Q: What does r²SCAN give for the (100) facet of Ru2CaGeAs (space group I4mm, no. 107) (thickness t = 6.3 Å)?
A: The surface energy is 1.74 J/m2.

Q: What does EAM (force field) give for the (11-20) facet of Ni4PdCo (space group P3m1, no. 156) (thickness t = 5.1 Å)?
A: The surface energy is 1.91 J/m2.

Task: estimate the HISS+SOC result for the (010) facet of AlGa5P4As2 (space group Cm, no. 8) (thickness t = 11.7 Å) (remark: doubtful: it includes the strain energy of another functional's geometry).
Answer: surface energy 0.83 J/m2

Task: estimate the PBEsol result for the (110) facet of K2SCl6 (space group C2/m, no. 12) (thickness t = 11.1 Å).
Answer: surface energy 0.08 J/m2

Q: What does HSEsol give for the (101) facet of Zn4Pd5Zr (space group P4/mmm, no. 123) (thickness t = 11.8 Å) (remark: doubtful: it includes the strain energy of another functional's geometry)?
A: The surface energy is 1.84 J/m2.

Task: estimate the PBEsol result for the (100) facet of SnFe2U2 (space group P4/mbm, no. 127) (thickness t = 3.6 Å) (remark: doubtful).
Answer: surface energy 1.91 J/m2

Q: What does HSE06 give for the (110) facet of AlSc5Mg4 (space group P4/mmm, no. 123) (thickness t = 9.9 Å) (remark: doubtful: it includes the strain energy of another functional's geometry)?
A: The surface energy is 1.23 J/m2.

Task: estimate the PET-MAD-S 1.6 (machine-learned potential) result for the (10-10) facet of Ga6RhSr2 (space group P-3m1, no. 164) (thickness t = 5.2 Å).
Answer: surface energy 0.55 J/m2

Q: What does HISS give for the (10-10) surface of Sr2LaAg6 (space group P6/mmm) (7.1 Å film) (remark: doubtful: it includes the strain energy of another functional's geometry)?
A: The surface energy is 0.70 J/m2.

Q: What does r2SCAN+D3(BJ)-ATM give for the (110) facet of Al2RhNb (space group P4/mmm, no. 123) (thickness t = 6.2 Å)?
A: The surface energy is 2.32 J/m2.

Q: What does PBEsol give for the (010) surface of BaAsF (space group C2/m) (6.7 Å film)?
A: The surface energy is 0.34 J/m2.

Task: estimate the PBEsol result for the (001) facet of BeRbF3 (space group P212121, no. 19) (thickness t = 12.5 Å).
Answer: surface energy 0.14 J/m2

Task: estimate the HSE06 result for the (010) surface of Co6GaAl5 (space group Cmmm) (6.0 Å film) (remark: doubtful: it includes the strain energy of another functional's geometry).
Answer: surface energy 2.56 J/m2

Q: What does PBEsol give for the (10-11) surface of CoNi (space group P-3m1) (6.2 Å film)?
A: The surface energy is 3.08 J/m2.

Task: estimate the PBEsol result for the (010) facet of K2HOBr (space group P21/m, no. 11) (thickness t = 4.2 Å).
Answer: surface energy 0.24 J/m2

Q: What does r2SCAN+rVV10 give for the (110) facet of Ga4IrFeY2 (space group Amm2, no. 38) (thickness t = 8.9 Å) (remark: not the ground state; doubtful: it includes the strain energy of another functional's geometry)?
A: The surface energy is 1.89 J/m2.